First-principles data

When the aqueous oxidation of the Si-H bond of SiH(CH3)2-H (a cluster model of hydrogen-rich SiC or SiCO) by peracetic acid (3 additional explicit water molecules, 1 M etchant, single-step oxidation) is calculated with ωB97M-V/SMD//B3LYP-D4 (remark: this method missed its lab check; probably too high, as this functional overestimates saddles with a long O-O bond), the Gibbs energy of the transition state relative to the separated reactants (Si-O forms, H-O forms, Si-H breaks, O-O breaks and 2 H transfers, 25 °C) is 136.7 kJ/mol.

When Si-H bond oxidation by H₂O₂ with HCl in aqueous solution, Si(GeH₃)₃-H cluster model of SiGe (microsolvated by 3 additional waters, 1 M etchant with its components preassociated, oxidation in a single step) is calculated with ωB97M-V/SMD//B3LYP-D4 (remark: this method missed its lab check; probably too high, as this functional overestimates saddles with a long O-O bond), the Gibbs energy of the transition state relative to the separated reactants (Si-O forms, H-O forms, Si-H breaks, O-O breaks and H transfer, 25 °C) is 138.5 kJ/mol.

We ran PBE0-D3(BJ)/SMD//B3LYP-D4 on Si cluster model Si(SiH₃)₃-H undergoing Si-H oxidation by peroxyacetic acid in water (3 additional explicit water molecules, 1 M etchant, single-step oxidation) (remark: this method missed its lab check) and found that its Gibbs energy of the transition state relative to the separated reactants (Si-O forms, H-O forms, Si-H breaks, O-O breaks and H transfer, 25 °C) is 125.2 kJ/mol.

We ran r2SCAN-D4/SMD//B3LYP-D4 on the aqueous cleavage of the Sn-O bond of Sn(OH)-OSnOH (a cluster model of SnO) by OH⁻ (3 further explicit waters, etchant at 1 mol/L, hydrolysis) (remark: this method missed its lab check; no saddle was found, so a constrained structure stands in for it; includes the metal's uptake of water; the metal may hold too few waters; forms with a further bridge, which can be much lower, were left out) and found that its Gibbs energy of the transition state relative to the separated reactants (Sn-O breaks, 25 °C) is -78.4 kJ/mol.

When hydrolytic cleavage of the zinc–tellurium bond of the ZnTe model compound Zn(OH)(H₂O)₂-TeH by H2O in an aqueous medium (hydrolysis in pure H₂O, 3 explicit waters in addition to the reactants) is calculated with PBE0-D3(BJ)/SMD//B3LYP-D4 (remark: this method missed its lab check; the vibrations don't confirm a saddle; includes the metal's uptake of water; the metal may hold too few waters), the Gibbs energy of the transition state relative to the separated reactants (Zn-Te breaks, 25 °C) is 36.0 kJ/mol.